According to B3LYP-D4/C-PCM with no outer waters, the monocation [Hg(HSO₄)(H₂O)₅]⁺ in water solution (octahedral, singlet, ligand bound by 1 sulfuryl O, protonated at sulfuryl O; ligand, in any protonation state: sulfate) has a O-H bond length of the most positive H of 0.972 Å, a zero-point energy of 392.4 kJ/mol and a coordination number of Hg of 6.
At the B3LYP-D4/C-PCM with no outer waters level, the monocation [Au(NO₃)(OH)(H₂O)₂]⁺ in water solution (square planar, singlet, ligand bound by 1 O; ligand, in any protonation state: nitrate) shows a O-H bond length of the most positive H of 0.979 Å, a zero-point energy of 212.8 kJ/mol and a coordination number of Au of 4.
At the B3LYP-D4/C-PCM with no outer waters level, the monocation [Cr(H₃SiO₄)₂(H₂O)₄]⁺ in water solution (octahedral, quartet, ligand bound by 2 O, protonated at O ×6; ligand, in any protonation state: silicate) shows a O-H bond length of the most positive H of 0.972 Å, a zero-point energy of 519.1 kJ/mol and a coordination number of Cr of 6.
At the B3LYP-D4/C-PCM with no outer waters level, [Sb(H₃SiO₄)₂(OH)(H₂O)] in water (seesaw, singlet, ligand bound by 2 O, protonated at O ×6; ligand, in any protonation state: silicate) shows a O-H bond length of the most positive H of 0.969 Å, a zero-point energy of 350.8 kJ/mol and a coordination number of Sb of 4.
At the B3LYP-D4/C-PCM with no outer waters level, the monocation [Sn(C₃H₃O₄)(H₂O)₃]⁺ in water solution (distorted seesaw, singlet, ligand bound by 1 carboxyl O, protonated at carboxyl O; ligand, in any protonation state: malonate) shows a O-H bond length of the most positive H of 0.977 Å, a zero-point energy of 366.0 kJ/mol and a coordination number of Sn of 4.